DFT results

When rhombohedral Na2TaNbO6 [R3] is calculated with LAK, the calculated direct band gap is 3.268 eV.
We ran PBE on trigonal Ca2PbBr6 [P-3m1] and found that its incompressibility is 31 GPa.
When α-Zr [P63/mmc] (-2.4% biaxial strain in the (0001) plane) is calculated with ADP (force field), the lowest zone-centre optic mode frequency (negative when imaginary) is 80.93 cm-1.
When half-Heusler HfNiSi (under biaxial strain of +3% in the (001) plane) is calculated with PBEsol (remark: doubtful), the average high-frequency dielectric constant is 20.20 and the directionally averaged long-wavelength refractive index is 4.495.